| formula | symmetry | system | measured | theory | remark | result |
|---|---|---|---|---|---|---|
| ZrSi2N4 | R3m, No. 160 | under biaxial strain of +1.2% in the (0001) plane | - | GFN1-xTB (tight binding) | doubtful: it relaxed to a cell whose proportions differ from the given one's by over 8% | energy relative to the unstrained cell 2.659 meV/atom; mean in-plane stress, positive in tension 3.443 GPa |
| Ba2PbSnO6 | P4/mmm | -0.75% uniaxial strain along [100] | - | DFT-PBE | - | calculated band gap 0.0 eV |
| RuTiLa2O6 | P4/mmm, No. 123 | under 4 GPa pressure | - | DFT-r2SCAN | - | volume 12 Å³ per atom |
| CrNbVN3 | P-62c | - | - | PET-OMat-S (machine-learned potential) | - | volume 10 Å³ per atom |
| TaHfSe4 | - | isolated sheet, in-plane uniaxial ε = +1%, ⊥ shortest lattice translation | - | DFT-PBE | - | work function 4.8 eV |
| Cu | - | - | - | DFT (LDA) | - | density of states within about 0.4 eV of the Fermi level 0.316 states/eV per atom |
| RuO2 | P42/mnm, No. 136 | - | - | DFT-PBE | - | density of states within about 0.2 eV of the Fermi level 0.585 states/eV per atom; shear modulus (Hill average) 97.92 GPa; Young's modulus (Hill average) 260.6 GPa; elastic constant C11 292.4 GPa; elastic constant C12 238.4 GPa; elastic constant C13 189.6 GPa |
| HfSiO4 | Cmmm, No. 65 | strained +3% in shear between [010] and [100] | unstrained HfSiO4 (amorphous): band gap = 6.0 eV | SCAN | - | calculated band gap 2.4 eV |
| Ga2In3Sb3As2 | Imm2, No. 44 | - | - | PET-OMat-S (machine-learned potential) | - | energy of formation -0.2 eV per atom |
| MgSn3O4 | P4mm | at 3 GPa | - | MACE-MPA-0 (machine-learned potential) | - | volume 18 Å³ per atom |
| 6H-GeC | - | initialized in the P63mc phase | - | WC | doubtful: it includes the strain energy of another functional's geometry | energy relative to the P3m1 structure -0.57 meV/atom |
| AuInO | Cmme, No. 67 | - | - | MACE-MPA-0 (machine-learned potential) | without LO-TO splitting | top optical phonon 543 cm⁻¹ |